compound & system & functional & remark & result \\
\hline
a-In–Ga–Zn–O with cation ratio In:Ga:Zn = 1:1:2 & O atom (bonded to 2 In and 2 Zn; 3.00 Å from the defect) at interstitial H (charge -1; as a hydroxyl; nearest metals Zn at 2.2 Å, In at 2.4 Å, Zn at 2.4 Å, Zn at 2.7 Å and Zn at 3.0 Å) & r2SCAN & such values missed their lab check; a learned potential made the glass; it may ionize in a larger cell; metals trap two of the electrons, and in HSE06 such forms are almost never as stable as charge +1 & C_Q (e²qQ/h) of ¹⁷O 2.85 MHz; quadrupolar asymmetry parameter ηQ 0.34 \\
a-GaZnO (Ga:Zn = 5:1) & O atom (bonded to 3 Ga; 2.88 Å from the defect) at an O vacancy holding two H (charge +2; as one H on metal and a hydroxyl; the missing O was bonded to 2 Ga and 1 Zn; nearest metals Ga at 1.8 Å, Ga at 2.1 Å, Zn at 2.5 Å, Ga at 2.9 Å and Ga at 3.1 Å) & LAK on r2SCAN geometries & such values missed their lab check; a learned potential made the glass & C_Q (e²qQ/h) of ¹⁷O 5.47 MHz \\
a-In–Ga–Zn–O with cation ratio In:Ga:Zn = 2:3:1 & O atom (bonded to 2 In and 1 Ga; 3.23 Å from the defect) at an O vacancy holding one H (charge +1; as H on metal; the missing O was bonded to 1 In and 2 Ga; nearest metals Ga at 1.8 Å, In at 1.9 Å, Ga at 2.8 Å, Ga at 3.3 Å and Ga at 3.4 Å) & HSE06 on r2SCAN geometries & such values missed their lab check; a learned potential made the glass & C_Q (e²qQ/h) of ¹⁷O 5.35 MHz \\
amorphous In-Ga-Zn oxide (In:Ga:Zn = 2:1:1) & O atom (bonded to 2 In and 2 Ga; 3.11 Å from the defect) at an O vacancy (charge +2; the missing O was bonded to 2 In, 1 Ga and 1 Zn; nearest metals In at 2.1 Å, Ga at 2.4 Å, In at 2.7 Å, Zn at 2.7 Å and In at 3.5 Å) & r2SCAN & such values missed their lab check; a learned potential made the glass & C_Q (e²qQ/h) of ¹⁷O 3.36 MHz; quadrupolar asymmetry parameter ηQ 0.58 \\
a-InGaO (In:Ga = 2:1) & O atom (bonded to 2 In and 2 Ga; 3.48 Å from the defect) at interstitial H (charge -1; as a hydroxyl; nearest metals In at 2.5 Å, In at 2.6 Å, In at 2.7 Å, Ga at 2.8 Å and Ga at 3.1 Å) & r2SCAN & such values missed their lab check; a learned potential made the glass; metals trap two of the electrons, and in HSE06 such forms are almost never as stable as charge +1; includes a lasting rearrangement of the glass & C_Q (e²qQ/h) of ¹⁷O 1.44 MHz; quadrupolar asymmetry parameter ηQ 0.35 \\
Ga2O3 in the amorphous phase & O atom (bonded to 3 Ga; 2.96 Å from the defect) at an O vacancy (charge +2; the missing O was bonded to 3 Ga; nearest metals Ga at 1.7 Å, Ga at 2.0 Å, Ga at 2.8 Å, Ga at 3.3 Å and Ga at 3.3 Å) & r2SCAN & such values missed their lab check; a learned potential made the glass; includes a lasting rearrangement of the glass & C_Q (e²qQ/h) of ¹⁷O 4.33 MHz; quadrupolar asymmetry parameter ηQ 0.11 \\
a-In–Ga–Zn–O with cation ratio In:Ga:Zn = 3:2:1 & O atom (bonded to 1 In and 3 Ga; to 3 Ga without the defect; 2.89 Å from the defect) at an O vacancy holding one H (charge -1; as H on metal; the missing O was bonded to 2 In and 2 Ga; nearest metals Ga at 1.6 Å, In at 2.1 Å, Ga at 2.2 Å, In at 2.8 Å and Zn at 3.4 Å) & LAK on r2SCAN geometries & such values missed their lab check; a learned potential made the glass; it may ionize in a larger cell; metals trap two of the electrons, and in HSE06 such forms are almost never as stable as charge +1 & C_Q (e²qQ/h) of ¹⁷O 4.28 MHz \\
amorphous In-Ga-Zn oxide (In:Ga:Zn = 1:2:1) & O atom (bonded to 2 Ga and 2 Zn; 3.63 Å from the defect) at an O vacancy holding two H (charge 0; as two H on metals; the missing O was bonded to 2 In, 1 Ga and 1 Zn; nearest metals Zn at 2.1 Å, In at 2.2 Å, Ga at 2.3 Å, In at 2.4 Å and In at 3.3 Å) & LAK on r2SCAN geometries & such values missed their lab check; a learned potential made the glass & C_Q (e²qQ/h) of ¹⁷O 1.62 MHz \\
a-GaZnO (Ga:Zn = 1:5) & O atom (bonded to 4 Zn at 1.95 to 2.06 Å) (the lower in coupling of 2 such), quenched, defect-free, sample ID 6 & HSE06 on r2SCAN geometries & such values missed their lab check; a learned potential made the glass & C_Q (e²qQ/h) of ¹⁷O -1.77 MHz \\
amorphous In-Ga-Zn oxide (In:Ga:Zn = 3:1:1) & O atom (bonded to 3 In at 2.02 to 2.18 Å), defect-free, quenched sample 5 & HSE06 on r2SCAN geometries & such values missed their lab check; a learned potential made the glass & C_Q (e²qQ/h) of ¹⁷O 3.16 MHz \\
a-InZnO (In:Zn = 1:5) & O atom (bonded to 1 In and 3 Zn; 3.80 Å from the defect) at interstitial H (charge -1; as a hydroxyl; nearest metals Zn at 2.4 Å, Zn at 2.6 Å, Zn at 2.7 Å, Zn at 2.9 Å and Zn at 3.0 Å) & LAK on r2SCAN geometries & such values missed their lab check; a learned potential made the glass; it may ionize in a larger cell; metals trap two of the electrons, and in HSE06 such forms are almost never as stable as charge +1 & C_Q (e²qQ/h) of ¹⁷O -3.51 MHz \\
amorphous In-Zn oxide (In:Zn = 1:2) & O atom (bonded to 3 In and 1 Zn; 2.70 Å from the defect) at an O vacancy holding one H (charge +1; as H on metal; the missing O was bonded to 5 Zn; nearest metals Zn at 1.9 Å, Zn at 2.0 Å, Zn at 2.1 Å, Zn at 2.4 Å and Zn at 2.5 Å) & LAK on r2SCAN geometries & such values missed their lab check; a learned potential made the glass & C_Q (e²qQ/h) of ¹⁷O 2.12 MHz \\
a-GaZnO (Ga:Zn = 1:2) & O atom (bonded to 1 Ga and 3 Zn; 3.42 Å from the defect) at interstitial H (charge +1; as a hydroxyl; nearest metals Zn at 2.3 Å, Zn at 2.5 Å, Ga at 2.6 Å, Zn at 2.8 Å and Zn at 2.9 Å) & r2SCAN & such values missed their lab check; a learned potential made the glass & C_Q (e²qQ/h) of ¹⁷O -2.87 MHz; quadrupolar asymmetry parameter ηQ 0.74 \\
a-In–Ga–Zn–O with cation ratio In:Ga:Zn = 10:1:1 & O atom (bonded to 2 In and 1 Ga; 3.52 Å from the defect) at interstitial H (charge -1; as a hydroxyl; nearest metals In at 2.5 Å, In at 2.7 Å, In at 2.8 Å, Ga at 2.8 Å and Ga at 2.9 Å) & r2SCAN & such values missed their lab check; a learned potential made the glass; it may ionize in a larger cell; metals trap two of the electrons, and in HSE06 such forms are almost never as stable as charge +1 & C_Q (e²qQ/h) of ¹⁷O 4.92 MHz; quadrupolar asymmetry parameter ηQ 0.55 \\
amorphous Ga-Zn oxide (Ga:Zn = 1:1) & O atom (bonded to 2 Ga and 1 Zn at 1.86 to 2.02 Å), defect-free, quenched sample 8 & HSE06 on r2SCAN geometries & such values missed their lab check; a learned potential made the glass & C_Q (e²qQ/h) of ¹⁷O 4.77 MHz \\
amorphous In-Ga oxide (In:Ga = 1:5) & O atom (bonded to 1 In and 2 Ga; 3.86 Å from the defect) at an O vacancy holding two H (charge 0; as two H on metals; the missing O was bonded to 1 In and 2 Ga; nearest metals Ga at 2.0 Å, In at 2.0 Å, Ga at 2.4 Å, Ga at 3.0 Å and Ga at 3.2 Å) & HSE06 on r2SCAN geometries & such values missed their lab check; a learned potential made the glass & C_Q (e²qQ/h) of ¹⁷O 5.74 MHz \\
a-InGaO (In:Ga = 1:1) & O atom (bonded to 2 In and 1 Ga; to 3 In and 1 Ga without the defect; 3.72 Å from the defect) at interstitial H (charge +1; as a hydroxyl; nearest metals In at 2.5 Å, In at 2.6 Å, In at 2.7 Å, Ga at 2.8 Å and Ga at 2.8 Å) & HSE06 on r2SCAN geometries & such values missed their lab check; a learned potential made the glass; includes a lasting rearrangement of the glass & C_Q (e²qQ/h) of ¹⁷O 3.06 MHz \\
amorphous In-Ga oxide (In:Ga = 1:2) & O atom (bonded to 2 In and 2 Ga; 3.99 Å from the defect) at interstitial H (charge -1; as a hydroxyl; nearest metals Ga at 2.3 Å, Ga at 2.5 Å, Ga at 2.5 Å, Ga at 2.6 Å and In at 3.0 Å) & r2SCAN & such values missed their lab check; a learned potential made the glass; metals trap two of the electrons, and in HSE06 such forms are almost never as stable as charge +1; includes a lasting rearrangement of the glass; the sign means little, as η is near 1 & C_Q (e²qQ/h) of ¹⁷O -1.27 MHz; quadrupolar asymmetry parameter ηQ 0.95 \\
a-In–Ga–Zn–O with cation ratio In:Ga:Zn = 2:1:2 & O atom (bonded to 1 In, 1 Ga and 1 Zn; 3.28 Å from the defect) at an O vacancy (charge 0; the missing O was bonded to 2 In, 1 Ga and 1 Zn; nearest metals Zn at 1.5 Å, Ga at 1.6 Å, In at 2.7 Å, In at 2.7 Å and Zn at 3.2 Å) & r2SCAN & such values missed their lab check; a learned potential made the glass; the sign means little, as η is near 1 & C_Q (e²qQ/h) of ¹⁷O -4.25 MHz; quadrupolar asymmetry parameter ηQ 0.93 \\
melt-quenched amorphous InGaZnO4 (quench rate 270 K/ps) & O atom (bonded to 2 In, 1 Ga and 1 Zn; 3.29 Å from the defect) at an O vacancy with one H 2.3 Å away (charge -1; as H on metal; the missing O was bonded to 2 In and 2 Zn; the metals nearest to the vacant site are Zn at 1.6 Å, In at 1.8 Å, Zn at 1.9 Å, In at 2.3 Å and Ga at 3.4 Å) & r2SCAN & such values missed their lab check; a learned potential made the glass; it may ionize in a larger cell; metals trap two of the electrons, and in HSE06 such forms are almost never as stable as charge +1 & C_Q (e²qQ/h) of ¹⁷O -2.11 MHz; quadrupolar asymmetry parameter ηQ 0.53 \\
a-In–Ga–Zn–O with cation ratio In:Ga:Zn = 1:4:1 & O atom (bonded to 1 In and 2 Ga; 3.64 Å from the defect) at interstitial H (charge +1; as a hydroxyl; nearest metals Ga at 2.5 Å, Ga at 2.5 Å, Ga at 2.8 Å, Ga at 2.8 Å and In at 3.0 Å) & HSE06 on r2SCAN geometries & such values missed their lab check; a learned potential made the glass & C_Q (e²qQ/h) of ¹⁷O 4.92 MHz \\
amorphous In-Ga-Zn oxide (In:Ga:Zn = 4:1:1) & O atom (bonded to 4 In at 2.12 to 2.40 Å), defect-free, quenched sample 5 & r2SCAN & such values missed their lab check; a learned potential made the glass & C_Q (e²qQ/h) of ¹⁷O -3.38 MHz; quadrupolar asymmetry parameter ηQ 0.52 \\
a-In–Ga–Zn–O with cation ratio In:Ga:Zn = 2:1:3 & O atom (bonded to 2 In, 1 Ga and 1 Zn at 1.87 to 2.49 Å), quenched, defect-free, sample ID 6 & HSE06 on r2SCAN geometries & such values missed their lab check; a learned potential made the glass & C_Q (e²qQ/h) of ¹⁷O 4.13 MHz \\
a-GaZnO (Ga:Zn = 2:1) & O atom (bonded to 3 Ga; 3.61 Å from the defect) at interstitial H (charge -1; as a hydroxyl; nearest metals Ga at 2.4 Å, Zn at 2.5 Å, Zn at 2.6 Å, Zn at 2.6 Å and Ga at 2.7 Å) & LAK on r2SCAN geometries & such values missed their lab check; a learned potential made the glass; metals trap two of the electrons; includes a lasting rearrangement of the glass & C_Q (e²qQ/h) of ¹⁷O 5.75 MHz \\